formula & case & theory & remark & width of a shear domain wall in the Frenkel–Kontorova model [nm] \\
\hline
bilayer of H-MoSTe (Te-Mo-S from the bottom) on H-MoSTe (S-Mo-Te from the bottom) sliding from AbA BcB to AbA CaC stacking & stacking sequence read from the bottom up, capital letters denote anions & r²SCAN+rVV10 & this method missed its lab check & 4.51 \\